Simulation summary

Cu3Al2(SeO3)6 (P21/c) / r²SCAN+U / net magnetic moment μ 0.00 μ_B/atom